Simulation summary

At the HSE06, on the structure from r2SCANh level, Na2Ti6O13 (C2/m, no. 12) shows a high-frequency dielectric constant (HSE06) of 4.31.
According to DFT (r2SCAN), the (1 0 1) face of VCr8 (I4/mmm, no. 139) has a surface energy of 2.64 J/m2.